Calculated properties

crystal  space group  system  theory  work function [eV]
neodymium telluride Nd3Te2  Pnma  (013) slab  r2SCAN  2.92
BiIn3Se2  I4/mmm  (211) surface  RPBE  4.13
Ta2Ir3B5  Imm2  (010) surface  r2SCAN  4.90
tantalum arsenide Ta5As4  I4/m  (110) slab  r2SCAN  4.02
Ta2NbOs intermetallic  Fm-3m  (110) slab  r2SCAN  4.55
gadolinium hafnium nitride GdHf2N3  P-3m1  (0001) slab  r2SCAN  3.26
Sc5Pd2Ga5 intermetallic  Immm  (010) slab  r2SCAN  3.84
Gd2Pd2In intermetallic  P4/mbm  (100) slab  r2SCAN  3.83
hafnium oxide Hf3O  R-3c  (11-23) slab  r2SCAN  3.88
nickel titanium silicide Ni2TiSi  P6_3/mmc  (10-12) slab, non-spin-polarized  r2SCAN  4.12
ZrTi2Bi intermetallic  Cmcm  (110) slab  r2SCAN  3.72
EuGeBr  P-3m1  (0001) slab  r²SCAN+rVV10  4.54